DFT (r2SCAN) gives hexagonal Al3Hf3Ti2 (space group No. 193) a nearest-neighbour spacing d(Ti–Ti) of 2.71 Å, a NN Ti–Al separation of 2.78 Å and a NN Hf–Al separation of 2.81 Å.

r2SCAN+rVV10 gives monoclinic OSe2Sr3 (space group No. 15) an effective mass of electrons of 0.28 m₀.

DFT (r2SCAN) gives tetragonal B2MgRu5Y2 (space group No. 127) a color coordinate L* of 76, a CIE a* of 9, a colour coordinate b* of 11 and a C* (CIELAB color) of 15.

DFT (r2SCAN) predicts that La3Sc4Ga4 (space group Immm) has a modulus of rigidity of 27.9 GPa, a Young's modulus E of 72.2 GPa, a transverse contraction ratio of 0.29, a ρ_calc of 5.24 g/cm^3, a modulus of hydrostatic compression of 57.0 GPa and a universal elastic anisotropy (AU) of 1.8.